DFT results

Sr2CaAg6 (P6/mmm) | DFT-r2SCAN | reflectance at a wavelength of 450 nm 66 % | reflectance at a wavelength of 550 nm 66 % | reflectance at a wavelength of 633 nm 66 % | reflectance at a wavelength of 650 nm 65 %